a dielectric-dependent hybrid+SOC run on barium zirconate/Sr₀.₅Pb₀.₅Zr₀.₇₅Sn₀.₂₅O₃, pseudomorphic on Sr₀.₅Pb₀.₅Zr₀.₇₅Sn₀.₂₅O₃(001) (remark: this method failed a lab check: barrier for electrons) finished: electron barrier from the first layer into the second = 0.178 eV
a dielectric-dependent hybrid+SOC run on β-Ga₂O₃/β-Al₀.₅In₀.₂₅Ga₁.₂₅O₃, pseudomorphic on β-Ga₂O₃(−201) (remark: this method failed a lab check: barrier for holes) finished: hole barrier from the first layer into the second = -0.148 eV
DFT-r2SCAN run on cobalt monosilicide/AlGaN₂(000-1) metal-semiconductor junction finished: interface energy = 1.91 J/m²
r2SCAN with hybrid band edges run on amorphous La0.9Si0.1O1.13N0.28 on GaN (remark: a learned potential made the glass; this method failed a lab check: barrier for electrons) finished: electron barrier = 1.117 eV